Computed values

* Mn2IrAl2B2 (Cmmm), on the lattice of Mn2CoAl2B2: DFT-PBEsol average distance from each atom to its closest neighbor 2.080 Å, average Ir-site bond length (8 nearest neighbors) 2.505 Å
* NiPtBi3 (P21/m), +1.5% uniaxial strain along [001], other dimensions held: DFT-r2SCAN average distance from each atom to its closest neighbor 2.741 Å, min. Ni–1NN distance 2.587 Å, maximum distance from Ni to its first-shell neighbors 2.872 Å
* GeSSe, nanosheet, on the lattice of SnSSe: DFT-r2SCAN average distance from each atom to its closest neighbor 2.553 Å, thickness between the outermost atoms 2.742 Å, average Ge-site bond length (6 nearest neighbors) 2.565 Å
* orthorhombic AuAsF$_{4}$ (Pmn2$_{1}$, No. 31), on the lattice of AgAsF4: DFT-PBEsol average distance from each atom to its closest neighbor 2.009 Å, average Au-site bond length (9 nearest neighbors) 2.646 Å
* monoclinic CF$_{2}$OS (P2$_{1}$/c, No. 14), -2.25% biaxial strain in the (010) plane, other dimensions held: HSE06+D3 average distance from each atom to its closest neighbor 1.381 Å, min. C–1NN distance 1.188 Å, maximum distance from C to its first-shell neighbors 1.188 Å
* Co7Sn (Fm-3m), +2.4% uniaxial strain along [110], other dimensions held: DFT-PBEsol average distance from each atom to its closest neighbor 2.529 Å, min. Co–1NN distance 2.529 Å, maximum distance from Co to its first-shell neighbors 2.590 Å
* Ba4Si2N4Br2ICl (P1), on the lattice of Ba4C2N4Br2ICl: DFT-HSE06 average distance from each atom to its closest neighbor 2.294 Å, average Si-site bond length (2 nearest neighbors) 1.598 Å
* tetragonal intermetallic FeRh$_{4}$ZnCd$_{2}$ (P4/mmm, No. 123), on the lattice of FeRh4ZnIn2: DFT-PBEsol average distance from each atom to its closest neighbor 2.666 Å, average Cd-site bond length (8 nearest neighbors) 2.671 Å
* CrTi2Te4 (C2/m), spins up-up-down: DFT-PBEsol average distance from each atom to its closest neighbor 2.698 Å
* titania(B) (C2/m, No. 12), +6.75% shear strain between [001] and [010]: DFT-HSE06 average distance from each atom to its closest neighbor 1.842 Å, min. Ti–1NN distance 1.754 Å, maximum distance from Ti to its first-shell neighbors 2.120 Å
* tetragonal intermetallic TaMnNi$_{2}$ (I4/mmm, No. 139), on the lattice of TaMnPt2: DFT-PBEsol average distance from each atom to its closest neighbor 2.730 Å, average Ni-site bond length (12 nearest neighbors) 2.750 Å
* tetragonal intermetallic InGa$_{2}$ (I4/mmm, No. 139), +3% uniaxial strain along [100], other dimensions held: DFT-r2SCAN average distance from each atom to its closest neighbor 2.968 Å, min. In–1NN distance 3.141 Å, maximum distance from In to its first-shell neighbors 3.235 Å